DFT results

Within r²SCAN+rVV10, a surface O atom (bonded to 3 Al, and to Si of the adsorbate; 0.1 Å below the adsorbate-free surface's top heavy atom) beside reacted SiH2Cl2 (split into SiH2 (on O) and 2 × Cl (on Al)) on clean (0001) face of Al2O3 in the alpha phase (surface concentration Γ = 0.73 nm⁻²) (remark: other products may be lower) is found to have a shortest bond length O-Al of 1.88 Å, a longest bond length O-Al of 2.06 Å and a bond length O-Si (to the adsorbate) of 1.78 Å.